First-principles data

Pd at the Σ13 (320)[001] symmetric tilt grain boundary in fcc Cu, substituting on the most compressed Cu site, one solute atom per 0.69 nm²
functional: r2SCAN
remark: this method missed its lab check
segregation energy relative to a substitutional site in bulk Cu (negative = favorable segregation): 0.22 eV